Relaxed structures from a DFT study of the aqueous cleavage of the Si-H bond of Si(OSiH3)3-H (a cluster model of silicon's native oxide) by water (helped by ethylenediamine); 3 further explicit waters

They can include metastable forms and fragments. Learned potentials proposed many of the starting structures.

The reactants' complex (2 C, 26 H, 2 N, 7 O and 4 Si atoms, singlet), relaxed in B3LYP-D4 in a continuum of water:
41
pbc="F F F"
Si 1.208 1.443 3.608
O 0.765 1.699 2.031
Si -0.391 2.257 1.031
O 0.256 2.373 -0.445
Si 0.709 3.101 -1.848
O -1.605 1.161 1.004
Si -3.106 0.894 0.345
H -0.897 3.557 1.492
O 2.166 -1.722 1.695
N -1.604 -3.08 -0.189
C -1.677 -2.597 -1.578
C -0.33 -2.075 -2.074
N 0.144 -0.838 -1.444
O -0.6 -1.518 1.828
O 3.128 0.66 0.497
O 2.664 -0.139 -2.072
H 0.473 0.278 4.148
H 0.887 2.652 4.404
H 2.664 1.19 3.625
H 0.079 4.441 -1.936
H 0.261 2.26 -2.981
H 2.182 3.236 -1.871
H -3.017 0.981 -1.131
H -4.053 1.914 0.854
H -3.531 -0.459 0.758
H 1.187 -1.607 1.718
H 2.513 -0.909 1.269
H -2.534 -3.357 0.131
H -1.032 -3.928 -0.15
H -2.421 -1.786 -1.624
H -2.02 -3.389 -2.269
H -0.401 -1.899 -3.16
H 0.439 -2.853 -1.93
H 0.2 -0.945 -0.431
H -0.514 -0.077 -1.62
H -0.985 -2.06 1.068
H -0.91 -0.61 1.669
H 2.366 1.194 0.776
H 2.981 0.472 -0.464
H 1.687 -0.386 -1.913
H 2.668 0.472 -2.822

The products' complex (2 C, 26 H, 2 N, 7 O and 4 Si atoms, singlet), relaxed in B3LYP-D4 in a continuum of water:
41
pbc="F F F"
Si 1.032 -0.337 3.613
O 1.13 -0.294 1.974
Si 0.769 -1.135 0.613
O 1.223 -2.695 0.896
Si 0.672 -4.24 0.803
O 1.804 -0.542 -0.516
Si 2.244 -0.64 -2.094
H 2.32 2.288 0.525
O -0.751 -1.026 0.175
N -1.55 1.233 -1.122
C -0.633 2.397 -0.979
C -0.903 3.227 0.265
N -0.739 2.464 1.505
O -1.463 -0.059 -3.666
O -2.334 0.22 2.037
O -1.408 -2.265 -2.077
H 2.379 -0.593 4.18
H 0.108 -1.409 4.057
H 0.543 0.975 4.097
H -0.618 -4.381 1.523
H 1.685 -5.124 1.426
H 0.478 -4.635 -0.614
H 3.691 -0.337 -2.197
H 1.983 -2.001 -2.624
H 1.482 0.348 -2.898
H -1.263 0.406 -0.52
H -1.849 -0.391 1.432
H -1.542 0.873 -2.102
H -1.836 1.069 1.88
H -0.752 3.03 -1.869
H 0.393 2.002 -0.978
H -1.935 3.614 0.227
H -0.23 4.103 0.21
H -0.861 3.084 2.308
H 0.212 2.094 1.573
H -0.588 0.086 -4.059
H -1.388 -0.925 -3.186
H -2.518 1.485 -0.894
H 2.884 2.799 0.53
H -1.15 -1.839 -1.204
H -0.722 -2.926 -2.25

An intermediate (2 C, 26 H, 2 N, 7 O and 4 Si atoms, singlet), relaxed in B3LYP-D4 in a continuum of water:
41
pbc="F F F"
Si 2.326 2.242 -0.565
O 1.376 1.018 -0.052
Si 0.077 1.039 1.24
O -1.147 1.074 2.549
Si -2.034 2.324 3.107
O 0.809 -0.273 1.991
Si 2.299 -0.952 1.942
H 0.479 2.439 1.573
O -2.396 -1.634 0.536
N 1.274 -1.183 -1.739
C 0.928 -0.878 -3.154
C -0.511 -0.423 -3.317
N -0.78 0.831 -2.602
O -1.937 -1.414 3.292
O -1.112 0.729 0.107
O -0.403 -3.101 -0.553
H 1.532 3.386 -1.092
H 3.205 2.765 0.515
H 3.187 1.731 -1.664
H -2.774 3.022 2.02
H -1.193 3.341 3.796
H -3.023 1.8 4.084
H 2.397 -1.867 3.107
H 3.379 0.061 2.049
H 2.522 -1.757 0.716
H -1.997 -0.745 0.352
H -2.337 -1.703 1.515
H 2.222 -1.571 -1.678
H 0.625 -1.896 -1.323
H 1.096 -1.791 -3.742
H 1.628 -0.106 -3.508
H -1.192 -1.198 -2.93
H -0.698 -0.339 -4.403
H -1.731 1.143 -2.807
H -0.862 0.759 -0.867
H -2.736 -1.299 3.827
H -1.629 -0.491 3.088
H 1.264 -0.328 -1.126
H -0.163 1.572 -2.944
H -0.798 -3.713 -1.191
H -1.171 -2.615 -0.147

An intermediate (2 C, 26 H, 2 N, 7 O and 4 Si atoms, singlet), relaxed in B3LYP-D4 in a continuum of water:
41
pbc="F F F"
Si 2.67 0.646 -2.228
O 1.323 0.238 -1.349
Si 0.234 1.241 -0.563
O 1.209 2.66 -0.788
Si 1.117 4.151 -1.44
O 0.355 1.29 1.113
Si 1.433 2.153 2.039
H -0.94 1.799 -1.275
O -1.777 0.419 2.788
N -2.136 -3.094 -0.277
C -2.53 -2.051 -1.235
C -1.396 -1.071 -1.507
N -0.92 -0.377 -0.29
O 1.812 -2.423 -0.345
O -1.634 -2.359 2.356
O 1.082 -2.24 2.324
H 2.342 1.612 -3.303
H 3.144 -0.616 -2.843
H 3.744 1.193 -1.368
H 2.439 4.518 -2.007
H 0.749 5.162 -0.413
H 0.101 4.201 -2.525
H 2.828 1.898 1.615
H 1.249 1.658 3.424
H 1.147 3.605 2.009
H -2.557 0.93 2.523
H -1.052 0.759 2.224
H -2.9 -3.765 -0.167
H -1.344 -3.628 -0.645
H -3.391 -1.506 -0.815
H -2.851 -2.467 -2.206
H -1.742 -0.31 -2.223
H -0.537 -1.587 -1.956
H -1.737 -0.064 0.245
H -0.442 -1.044 0.323
H 1.56 -2.344 0.604
H 1.606 -1.546 -0.721
H -1.836 -2.584 1.398
H -1.816 -1.398 2.455
H 1.307 -1.369 2.683
H 0.089 -2.287 2.367

An intermediate (2 C, 26 H, 2 N, 7 O and 4 Si atoms, singlet), relaxed in B3LYP-D4 in a continuum of water:
41
pbc="F F F"
Si 2.066 2.588 -0.166
O 1.447 1.119 0.152
Si 0.189 0.695 1.584
O -0.842 0.483 3.013
Si -1.07 -0.826 3.949
O 1.441 -0.196 2.294
Si 2.982 -0.533 1.853
H 0.117 2.17 1.778
O -3.304 -0.379 0.91
N 1.517 -0.792 -1.729
C 0.863 -0.354 -2.991
C -0.649 -0.272 -2.882
N -1.115 0.733 -1.898
O -0.115 -2.531 -0.168
O -0.765 -0.096 0.526
O -3.969 0.668 -1.512
H 1.038 3.534 -0.691
H 2.677 3.233 1.03
H 3.125 2.46 -1.205
H -0.06 -0.933 5.041
H -1.03 -2.106 3.188
H -2.407 -0.737 4.601
H 3.543 -1.387 2.935
H 3.842 0.673 1.749
H 3.081 -1.308 0.591
H -2.293 -0.259 0.838
H -3.576 0.182 1.651
H 2.496 -1.042 -1.9
H 1.043 -1.617 -1.301
H 1.114 -1.077 -3.778
H 1.292 0.62 -3.268
H -1.074 -1.241 -2.587
H -1.048 -0.012 -3.872
H -2.153 0.808 -1.927
H -0.887 0.432 -0.857
H -0.388 -1.623 0.182
H 0.333 -2.966 0.572
H 1.51 -0.024 -0.986
H -0.725 1.662 -2.089
H -4.431 -0.017 -2.018
H -3.815 0.269 -0.615
